Computed values

When HfGeS$_2$ (space group R-3m, no. 166) is calculated with HSE06, the ΔE$_f$ is -1.0 eV atom⁻¹.
When ScNbAl4 (space group F-43m) is calculated with MS1, the ΔE$_f$ is -0.4 eV atom⁻¹.
When Hf$_2$Sc$_3$LuC$_4$ (space group C2, no. 5) is calculated with PBEsol, the ΔE$_f$ is -0.6 eV atom⁻¹.
We ran r2SCAN on Ga$_2$Ni$_2$Si (space group P-3m1, no. 164) and found that its ΔE$_f$ is -0.4 eV atom⁻¹.
When AgYBaSe$_3$ (space group Cmcm, no. 63) is calculated with LDA (remark: doubtful: it includes the strain energy of another functional's geometry), the ΔE$_f$ is -1.6 eV atom⁻¹.
When Zr$_6$MoTi$_2$N$_3$ (space group C2/m, no. 12) is calculated with LDA (remark: doubtful: it includes the strain energy of another functional's geometry), the ΔE$_f$ is -1.1 eV atom⁻¹.
We ran HSE06 on ordered TiTe$_{0.75}$Se$_{0.25}$ (space group C2, no. 5) and found that its ΔE$_f$ is -0.8 eV atom⁻¹.
We ran GAM on Ga$_2$AgSc$_3$ (space group P4/mmm, no. 123) and found that its ΔE$_f$ is -0.4 eV atom⁻¹.
When AlInPSb (space group P2$_1$/m, no. 11) is calculated with PBEsol, the ΔE$_f$ is -0.1 eV atom⁻¹.
When Ru$_3$NbTaTi (space group P3m1, no. 156) is calculated with SOGGA, the ΔE$_f$ is -0.4 eV atom⁻¹.
We ran PET-OMAD-S (machine-learned potential) on InAl5As4P2 (space group P3m1) and found that its ΔE$_f$ is -0.4 eV atom⁻¹.
When Cu$_2$NiFe (space group I-4m2, no. 119) is calculated with RPA@PBEsol (remark: doubtful: it includes the strain energy of another functional's geometry), the ΔE$_f$ is 0.0 eV atom⁻¹.
We ran r2SCAN on ZnAg$_2$O$_2$ (space group Ibam, no. 72) and found that its ΔE$_f$ is -0.6 eV atom⁻¹.
When HfSi$_4$C$_3$Ge$_2$ (space group Cm, no. 8) is calculated with LDA (remark: doubtful: it includes the strain energy of another functional's geometry), the ΔE$_f$ is 0.2 eV atom⁻¹.
When CuMoV$_2$ (space group P4/mmm, no. 123) is calculated with HSE06, the ΔE$_f$ is 0.1 eV atom⁻¹.
We ran MACE-MPA-0 (machine-learned potential) on Ga$_6$N$_2$PAs$_3$ (space group P3m1, no. 156) and found that its ΔE$_f$ is -0.2 eV atom⁻¹.
When ordered AlP$_{0.5}$Sb$_{0.5}$ (space group Pmn2$_1$, no. 31) is calculated with LDA (remark: doubtful: it includes the strain energy of another functional's geometry), the ΔE$_f$ is -0.3 eV atom⁻¹.
When ZnBeGe$_2$As$_4$ (space group I-4, no. 82) is calculated with HSE06, the ΔE$_f$ is -0.2 eV atom⁻¹.
When GeSiC (space group Cm, no. 8) is calculated with PBEsol, the ΔE$_f$ is 0.4 eV atom⁻¹.
When GaPS2Se2 (space group C2) is calculated with N12 (remark: doubtful: it includes the strain energy of another functional's geometry), the ΔE$_f$ is -0.3 eV atom⁻¹.
When KGaSiS4 (space group I-4) is calculated with vdW-DF2, the ΔE$_f$ is -1.0 eV atom⁻¹.
When Sr6GeO8 (space group Fm-3m) is calculated with PBEsol, the ΔE$_f$ is -2.6 eV atom⁻¹.
When HfHgLaAs$_3$ (space group P2$_1$/m, no. 11) is calculated with LDA (remark: doubtful: it includes the strain energy of another functional's geometry), the ΔE$_f$ is -0.8 eV atom⁻¹.
When Cu2HgTiS4 (space group I-42m) is calculated with PET-MAD-S 1.6 (machine-learned potential), the ΔE$_f$ is -0.7 eV atom⁻¹.
In the lab, SrI2 (Pbca) shows a formation enthalpy of -135.5 kcal/mol (298 K). When SrI2 (space group P-62m) is calculated with r2SCAN, the ΔE$_f$ is -2.1 eV atom⁻¹.
Experimentally, AlP (F-43m) has a formation enthalpy of -39.3 kcal/mol (298 K). When zincblende aluminum phosphide is calculated with HSE06 (remark: doubtful: it includes the strain energy of another functional's geometry), the ΔE$_f$ is -0.7 eV atom⁻¹.
When SnSr$_2$ (space group Fm-3m, no. 225) is calculated with PET-OMAD-S (machine-learned potential), the ΔE$_f$ is -0.6 eV atom⁻¹.
When BiPtBaO$_6$ (space group P312, no. 149) is calculated with MACE-MPA-0 (machine-learned potential), the ΔE$_f$ is -1.4 eV atom⁻¹.
When GaMo$_2$ (space group I4/mmm, no. 139) is calculated with PET-MAD-S 1.6 (machine-learned potential), the ΔE$_f$ is -0.1 eV atom⁻¹.
When NiSr$_2$I$_6$ (space group C2/m, no. 12) is calculated with r2SCAN+rVV10, the ΔE$_f$ is -1.6 eV atom⁻¹.
When Au$_2$Ag$_2$Br$_3$Cl$_5$ (space group P1, no. 1) is calculated with HSE06+D3(BJ), the ΔE$_f$ is -0.4 eV atom⁻¹.
When NiPtW$_2$ (space group Pmm2, no. 25) is calculated with MS-B86bl, the ΔE$_f$ is -0.1 eV atom⁻¹.